When Ta2MoO6 (C2/m) is calculated with r²SCAN+D3(BJ)-ATM, the density of states within about 0.4 eV of the Fermi level is 0.404 states/eV per atom, the spin polarisation near the Fermi level is 5.04 % and the largest spin moment on one atom is 2.033 μB.